Calculated properties

crystal; space group; case; theory; result
PtY8Ge3Te4; R-3m, no. 166; neutral missing Te atom (site 2 of 2), vs. pure elements, 32 atoms/cell; PET-OMat-S (machine-learned potential); formation energy E_f 3.71 eV
In3Te; R-3m, no. 166; -; r²SCAN+SOC; heat of formation -0.17 eV/atom